a-Ge32Si33Te35
functional: r2SCAN+rVV10
remark: a learned potential made the glass; its conductivities tend to be high
300 K min. thermal conductivity (Cahill-Pohl): 0.44 W/(m·K)
Cahill–Pohl κ_min in the high-temperature limit: 0.45 W/(m·K)
longitudinal sound velocity: 3.47 km s⁻¹
vT: 2.01 km s⁻¹

amorphous Ge30Te50S20
functional: r2SCAN+rVV10
remark: a learned potential made the glass; its conductivities tend to be high
300 K min. thermal conductivity (Cahill-Pohl): 0.26 W/(m·K)
Cahill–Pohl κ_min in the high-temperature limit: 0.27 W/(m·K)
longitudinal sound velocity: 2.32 km s⁻¹
vT: 1.26 km s⁻¹